{"compound": "Be₃FeO₄", "space_group": "P4̄3m", "method": "r2SCAN+U", "average volume per atom [Å^3/atom]": 8}
{"compound": "BaBiHMg", "space_group": "P4/nmm", "method": "DFT-r2SCAN", "average volume per atom [Å^3/atom]": 27}
{"compound": "O₄Pb₂Ti", "space_group": "P4₂/mbc", "method": "DFT-r2SCAN", "average volume per atom [Å^3/atom]": 16}
{"compound": "B₂Hf₂N", "space_group": "P6₃/mmc", "method": "DFT-r2SCAN", "average volume per atom [Å^3/atom]": 11}
{"compound": "Ge₃NiSm", "space_group": "Cmmm", "method": "DFT-r2SCAN", "average volume per atom [Å^3/atom]": 18}
{"compound": "CsP₂ScSe₆", "space_group": "P312", "method": "r2SCAN+rVV10", "average volume per atom [Å^3/atom]": 33}
{"compound": "NdCoSb2", "space_group": "P4/nmm", "method": "DFT-r2SCAN", "average volume per atom [Å^3/atom]": 24}
{"compound": "BaIn₂Se₄", "space_group": "Fddd", "method": "HSEsol", "average volume per atom [Å^3/atom]": 31}
{"compound": "MgNiO₉P₂Ti", "space_group": "Pnma", "method": "r2SCAN+U", "average volume per atom [Å^3/atom]": 12}
{"compound": "Be₁₂Co₃La₂Nb", "space_group": "P6/mmm", "method": "DFT-r2SCAN", "average volume per atom [Å^3/atom]": 12}
{"compound": "Al₂Ba₃Ge₃", "space_group": "P6̄2m", "method": "vdW-DF3-opt2", "average volume per atom [Å^3/atom]": 30}
{"compound": "MgSn₃Te₄", "space_group": "R3m", "method": "r2SCAN+rVV10", "average volume per atom [Å^3/atom]": 33}